Calculated properties

compound	symmetry	theory	result
Ba2Pd4Si3	Cmce, #64	DFT-r2SCAN	EFG tensor eigenvalue Vzz for Ba -11.8 ×10²¹ V/m²; EFG asymmetry parameter η at the Ba site 0.18; magnitude of CQ(Ba) 67.3 MHz; highest Ba NQR frequency 33.8 MHz
SrBi2InO6	R3, #146	DFT-r2SCAN	EFG tensor eigenvalue Vzz for Sr 5.97 ×10²¹ V/m²; EFG asymmetry parameter η at the Sr site 0.00; magnitude of CQ(Sr) 44.0 MHz; highest Sr NQR frequency 7.34 MHz; EFG tensor eigenvalue Vzz for In 3.93 ×10²¹ V/m²; EFG asymmetry parameter η at the In site 0.00